Simulation summary

With HSE06 on r²SCAN geometries, we obtain for an O atom (bonded to 3 Ga; 3.25 Å from the defect) at an O vacancy with one H 3.9 Å away (charge -1; as H on metal; the missing O was bonded to 2 Ga and 2 Zn; the metals nearest to the vacant site are Ga at 1.4 Å, Ga at 1.7 Å, Ga at 2.1 Å, Ga at 3.0 Å and Ga at 3.6 Å) in amorphous Ga-Zn-O with Ga:Zn = 5:1 (remark: such values missed their lab check; a learned potential made the glass; metals trap two of the electrons; the sign means little, as η is near 1) a C_Q(¹⁷O) of -4.42 MHz.
With HSE06 on r²SCAN geometries, we obtain for an O atom (bonded to 1 In and 2 Ga; 3.91 Å from the defect) at an O vacancy (charge +2; the missing O was bonded to 3 Ga; nearest metals Ga at 2.1 Å, Ga at 2.3 Å, Ga at 2.7 Å, Ga at 2.7 Å and Ga at 3.8 Å) in amorphous In-Ga-O with In:Ga = 1:5 (remark: such values missed their lab check; a learned potential made the glass) a C_Q(¹⁷O) of 5.50 MHz.
Calculations on an O atom (bonded to 2 In, 1 Ga and 1 Zn; 3.46 Å from the defect) at an O vacancy holding one H (charge -1; as H on metal; the missing O was bonded to 1 In, 1 Ga and 1 Zn; nearest metals Ga at 1.5 Å, Zn at 1.7 Å, In at 2.3 Å, Zn at 3.0 Å and Zn at 3.3 Å) in amorphous InGaZnO4 of low density (5.24 g/cm³) with r2SCAN (remark: such values missed their lab check; a learned potential made the glass; it may ionize in a larger cell; metals trap two of the electrons, and in HSE06 such forms are almost never as stable as charge +1; the sign means little, as η is near 1) yield a C_Q(¹⁷O) of 2.22 MHz and an electric-field-gradient (EFG) asymmetry η of 0.94.
With HSE06 on r²SCAN geometries, we obtain for an O atom (bonded to 1 In, 1 Ga and 2 Zn; 2.99 Å from the defect) at interstitial H (charge +1; as a hydroxyl; nearest metals Zn at 2.4 Å, Zn at 2.4 Å, Zn at 2.5 Å, In at 2.7 Å and Zn at 2.8 Å) in amorphous oxide with a metal composition of In:Ga:Zn = 1:1:2 (remark: such values missed their lab check; a learned potential made the glass; includes a lasting rearrangement of the glass; the sign means little, as η is near 1) a C_Q(¹⁷O) of 1.58 MHz.